Simulation summary

tetragonal BaNi2Si2O7 (space group I4/mmm) / AM05 (remark: not the ground state) / N(E) within ~0.4 eV of E_F 0.347 states/eV per atom / spin polarisation in the vicinity of the Fermi level -9.72 % / largest local spin magnetic moment μ_spin 1.511 μ_B
monoclinic ordered Sn2Se1.5S1.5 (space group P2/m) / HSE12s / N(E) within ~0.4 eV of E_F 0.312 states/eV per atom
CoSn2 (space group I4/mcm) / SCAN+rVV10 / N(E) within ~0.4 eV of E_F 0.491 states/eV per atom
tetragonal PdPtNi2GeSi (space group P4mm) / DFT (PBEsol) / N(E) within ~0.4 eV of E_F 0.215 states/eV per atom
trigonal TiTaCN (space group P31m), on the lattice of VTaCN / LAK / N(E) within ~0.4 eV of E_F 0.362 states/eV per atom
tetragonal ordered Ti3ZnAl1.5In0.5 (space group I4mm) / DFT (r2SCAN) / N(E) within ~0.4 eV of E_F 0.817 states/eV per atom / highest Γ-point phonon frequency of the simulation cell 336.4 cm^-1 / Ti3ZnAl2–Ti3ZnIn2 mixing energy (P4/mmm endmembers as reference) 3.404 meV/atom
Ta2NbIrNi2 (space group I4mm) / DFT (r2SCAN) / N(E) within ~0.4 eV of E_F 0.886 states/eV per atom / highest Γ-point phonon frequency of the simulation cell 239.6 cm^-1 / Nb3IrNi2–Ta3IrNi2 mixing energy (P4/mmm endmembers as reference) -1.770 meV/atom
tetragonal Lu2ZnIn (space group I4/mmm) / DFT (r2SCAN) / N(E) within ~0.4 eV of E_F 0.559 states/eV per atom / highest Γ-point phonon frequency of the simulation cell 165.2 cm^-1
monoclinic Ta4NiIr7 (space group C2/m) / hybrid DFT (HSE06) / N(E) within ~0.4 eV of E_F 0.373 states/eV per atom
monoclinic Sn2S3 (space group C2/m) / r2SCAN+rVV10 / N(E) within ~0.4 eV of E_F 0.334 states/eV per atom / highest Γ-point phonon frequency of the simulation cell 296.2 cm^-1
trigonal TiMoGeC3 (space group P3m1), -0.8% biaxial strain in the (0001) plane / DFT (r2SCAN) / N(E) within ~0.4 eV of E_F 0.168 states/eV per atom / strain-induced change in total energy 1.870 meV/atom / mean in-plane normal stress in the tension-positive convention -2.994 GPa
PbSi3 (space group C2/m) / DFT (LDA) / N(E) within ~0.4 eV of E_F 0.144 states/eV per atom